According to r2SCAN+SOC, In_{Al} (site 2 of 7) in monoclinic WAl4 (#8) (1 in 24) (remark: doubtful: it includes the strain energy of another functional's geometry) has a ΔE_sub of 1.0 eV.

At the DFT-PBEsol level, Ge_{Al} (5-fold site) in orthorhombic Ca2MgZn4Al3 (#21) (1 in 9) shows a ΔE_sub of -0.6 eV.

According to DFT (r2SCAN), Hf substituting for Ti (13-fold site) in Ti4MnCu (P4/mmm) (1 in 16) has a ΔE_sub of 0.4 eV.

According to vdW-DF3-opt2, Au_{Nb} (6-fold site) in tetragonal Nb3B2 (#127) (1 in 18) has a ΔE_sub of 3.8 eV.

At the DFT-PBEsol level, Hf_{Sc} (site 2 of 3) in monoclinic Y2Sc3AlN6 (#5) (1 in 9) (remark: doubtful) shows a ΔE_sub of -0.5 eV.

At the r2SCAN+D4 level, Li_{Zn} in hexagonal MgAgZn (#187) (1 in 12) (remark: doubtful: it includes the strain energy of another functional's geometry) shows a ΔE_sub of -0.1 eV.

At the DFT-PBEsol level, Si_{As} (site 1 of 3) in trigonal B6PAs3Sb2 (#156) (1 in 12) shows a ΔE_sub of 0.5 eV.

According to SCAN+rVV10, Bi_{Ge} in alpha-quartz GeO2 (#152) (1 in 9) (remark: doubtful: it includes the strain energy of another functional's geometry) has a ΔE_sub of 4.0 eV.

According to hybrid DFT (HSE06), Ag_{Pd} in B2 PdCu (#221) (1 in 16) has a ΔE_sub of 0.2 eV.

According to vdW-DF2, Ge substituting for Al in Ti5Al2C3 (R-3m) (1 in 8) (remark: doubtful: it includes the strain energy of another functional's geometry) has a ΔE_sub of -0.1 eV.

At the DFT (r2SCAN) level, S_{Te} in rock-salt SnTe (#225) (1 in 16) (remark: doubtful: the cells may differ in a second way, such as a distortion that only some of them made, so their differences needn't come from the stated change) shows a ΔE_sub of -0.2 eV.

According to hybrid DFT (HSE06), Fe_{Pt} in tetragonal PtNi3CuAl3 (#99) (1 in 4) has a ΔE_sub of 1.7 eV.

According to DFT-PBEsol, Co_{Ni} in orthorhombic NiAl3 (#47) (1 in 8) (remark: doubtful) has a ΔE_sub of 0.1 eV.

At the r2SCAN+rVV10+SOC level, Pb_{As} (5-fold site) in tetragonal LaIrPdAs2 (#129) (1 in 16) (remark: doubtful: it includes the strain energy of another functional's geometry) shows a ΔE_sub of 1.2 eV.

According to r2SCAN+SOC, Ga_{Al} in orthorhombic Pt2PdAl (#69) (1 in 8) (remark: doubtful: it includes the strain energy of another functional's geometry) has a ΔE_sub of 0.9 eV.

At the MACE-MPA-0 (machine-learned potential) level, Ti_{V} (site 2 of 3) in monoclinic V2Se3 (#8) (1 in 12) shows a ΔE_sub of -1.3 eV.

At the SevenNet-l3i5 (machine-learned potential) level, N_{Se} in tetragonal Zr3Zn4Se (#140) (1 in 4) shows a ΔE_sub of 0.2 eV.

According to optPBE-vdW, I_{S} (site 3 of 3) in trigonal Hf2PtS6 (#164) (1 in 24) has a ΔE_sub of 1.0 eV.

At the DFT-PBEsol level, H_{O} (site 5 of 8) in monoclinic BaHf2O5 (#12) (1 in 30) shows a ΔE_sub of 5.3 eV.

According to DFT (r2SCAN), Li_{Zn} (4-fold site) in tetragonal Ba2MgZn3Si4 (#115) (1 in 12) has a ΔE_sub of 0.2 eV.

At the PET-MAD-S 1.6+D3(BJ) (machine-learned potential) level, Ge substituting for As (next to 2 Al and 2 Ga) in Ga3AlAs4 (P-4m2) (1 in 16) shows a ΔE_sub of 1.6 eV.

At the MACE-MPA-0 (machine-learned potential) level, Hf substituting for Ba (4-fold site) in palmierite-type Ba3Nb2O8 (R-3m) (1 in 6) shows a ΔE_sub of 3.3 eV.

According to DFT-PBEsol, Ga_{Sn} in trigonal LaRhSn (#157) (1 in 9) has a ΔE_sub of 0.4 eV.

According to r2SCAN+rVV10, Rh_{Co} in hexagonal AuCoS2 (#194) (1 in 8) has a ΔE_sub of 0.0 eV.

At the DFT (r2SCAN) level, Au substituting for Hg (site 5 of 5) in Hg5SeTe4 (Cm) (1 in 15) shows a ΔE_sub of 0.6 eV.

According to DFT (r2SCAN), Au_{Cu} in orthorhombic MgCu2SiSe4 (#31) (1 in 8) has a ΔE_sub of 0.7 eV.

According to r2SCAN+rVV10+SOC, Na substituting for Al in Ta3Al2C (P4132) (1 in 8) (remark: doubtful: it includes the strain energy of another functional's geometry) has a ΔE_sub of 3.3 eV.

At the r2SCAN+SOC level, Sb_{Ge} in orthorhombic ZrGe (#62) (1 in 16) (remark: doubtful: it includes the strain energy of another functional's geometry) shows a ΔE_sub of 1.1 eV.

According to DFT (r2SCAN), Ga substituting for Zn in BaAg2Zn2 (I4/mmm) (1 in 10) has a ΔE_sub of -0.3 eV.

According to MS-B86bl, Au_{Ir} (next to 10 Ir and 2 Ti) in cubic TiIr7 (#225) (1 in 28) (remark: doubtful: it includes the strain energy of another functional's geometry) has a ΔE_sub of 1.1 eV.

According to PET-OMat-S (machine-learned potential), Au_{Ni} in cubic Co5NiS8 (#216) (1 in 4) has a ΔE_sub of 1.2 eV.

According to BEEF-vdW, B_{O} in hexagonal ZrO (1 in 18) (remark: doubtful: it includes the strain energy of another functional's geometry) has a ΔE_sub of 5.3 eV.